Simulation summary

W₅Si₃–InP (110) interface / r2SCAN meta-GGA / areal energy density of the interface 1.55 J/m²
Mo (110) bonded to ZrO₂ (111) (baddeleyite type) / r2SCAN+rVV10 / interfacial distance 1.45 Å
cubic LaRh₂ (100) on hexagonal ZnO (112̄0) / r2SCAN+rVV10 with HSE06 band edges (remark: this method failed a lab check: a barrier's change between two metals on one substrate) / n-SBH -0.11 eV / p-SBH 2.63 eV
crystalline Ru₃Ni in contact with amorphous HfO₂, with 2 interfacial O atoms per nm² / r2SCAN meta-GGA (remark: a learned potential made the glass) / vacuum work function of the electrode cleaved from the insulator 5.471 eV / unrelaxed W_ad 1.725 J/m²
interface of InAs with Ga₀.₈₁₂₅In₀.₁₈₇₅Sb grown on InAs(001) / HSE06 with spin–orbit coupling / CBM of Ga0.8125In0.1875Sb relative to InAs 0.811 eV / VBM of InAs relative to Ga0.8125In0.1875Sb -0.672 eV / calculated band gap of InAs 0.300 eV / calculated band gap of Ga0.8125In0.1875Sb 0.439 eV
Si covered by amorphous Ta₀.₇Ga₀.₃O₂.₂ / dielectric-dependent PBE0 (remark: a learned potential made the glass; this method failed its lab check) / calculated insulator band gap 6.053 eV
1L-W₀.₂₅Mo₀.₇₅Se₂/1L-WTeSe / HSE06 with r2SCAN's spin-orbit shift / calculated band gap of WTeSe 1.493 eV / calculated band gap of W0.25Mo0.75Se2 1.776 eV
Au₃Ru in contact with amorphous HfO₂ / r2SCAN meta-GGA (remark: a learned potential made the glass) / vacuum work function of the electrode cleaved from the insulator 5.020 eV / unrelaxed W_ad 0.552 J/m²
Fm-3m Co2MnGe(100) on Fd-3m PrMg2(100) / r2SCAN+rVV10 / work of separation per unit area 2.64 J/m² / smallest cross-interface atomic separation 2.55 Å / contact potential difference Φ(Co₂MnGe) − Φ(PrMg₂) 1.20 eV
P4/ncc Sr3SiO5(100) on Fm-3m Tl2PtCl6(100) / r2SCAN+rVV10 with HSE06 band edges / VBM of Sr₃SiO₅ relative to Tl₂PtCl₆ 1.47 eV / CBM of Sr₃SiO₅ relative to Tl₂PtCl₆ 4.52 eV
largely disordered AlZn in contact with amorphous HfO₂, with 4.5 interfacial O atoms per nm² / r2SCAN with HSE06 band edges (remark: a learned potential made the glass; doubtful) / p-SBH 4.265 eV
P21/m Ta2Se3(10-1) on Pnma Cd2GeAs4(001) / r2SCAN+rVV10 (remark: this method failed a lab check: work of separation) / work of separation per unit area 0.34 J/m²
Ga₂AsP covered by amorphous Hf₀.₄Si₀.₆O₂ / r2SCAN with hybrid band edges (remark: a learned potential made the glass; this method failed its lab check) / electron injection barrier 2.679 eV / hole injection barrier 3.487 eV
Fd-3m LaRh2(110) on F-43m AlP(110) / r2SCAN+rVV10 with HSE06 band edges (remark: this method failed a lab check: a barrier's change between two metals on one substrate) / n-SBH 0.60 eV / p-SBH 1.67 eV
PdH–Ge (100) interface / r2SCAN meta-GGA / areal energy density of the interface -0.03 J/m²
Sm–AlGaN₂ (0001) interface / r2SCAN meta-GGA / areal energy density of the interface -0.87 J/m²
cubic Sr₃SnO (110)/cubic SnF₃ (110) interface / r2SCAN+rVV10 / smallest cross-interface atomic separation 2.32 Å / interface dipole -2.62 eV
1L-GeSe/1L-Sb₂Te₂Se / r2SCAN+rVV10 with HSE06 band edges (remark: this method failed a lab check: barrier for holes) / VBM of Sb₂Te₂Se relative to GeSe -0.206 eV
NiGe(010)/Ge(001) interface with As substituted for Ge, 1.55×10¹⁴ cm⁻² / r2SCAN meta-GGA (remark: an idealized interface; this method failed its lab check) / relative energy E_rel on an interior Ge lattice site (main interface site taken as zero) 0.79 eV / substitutional impurity energy in the seventh atomic plane of germanium, referenced to the principal interface site 0.63 eV / ΔE (substituting for Ge in Ge atomic layer 3, relative to the main interface site) 0.26 eV / energy with respect to the main interfacial site when replacing Ge in the first atomic layer of germanium 0.11 eV / relative energy when substituting for Ge in the first NiGe atomic layer (main interface site = 0) 0.00 eV / solute energy relative to the main interface site (substituted for Ge, second atomic layer on the NiGe side) 0.04 eV
cubic Ag (111)/hexagonal K₃Bi (0001) interface / r2SCAN+rVV10 (remark: this method failed a lab check: work of separation) / work of separation per unit area 0.62 J/m²
Si covered by amorphous Sr₀.₆Ta₀.₄O₁.₆ / dielectric-dependent PBE0 (remark: a learned potential made the glass; this method failed its lab check) / calculated insulator band gap 6.164 eV
HfGe–BeTe (001) interface / r2SCAN with HSE06 band edges (remark: this method failed its lab check) / n-SBH 1.50 eV / p-SBH 0.90 eV
Fm-3m Au(111) on Pnma YF3(010) / r2SCAN+rVV10 (remark: this method failed a lab check: work of separation) / work of separation per unit area 0.38 J/m²
RuV in contact with amorphous Al₂O₃ / r2SCAN meta-GGA (remark: a learned potential made the glass) / vacuum work function of the electrode cleaved from the insulator 4.058 eV / unrelaxed W_ad 2.257 J/m²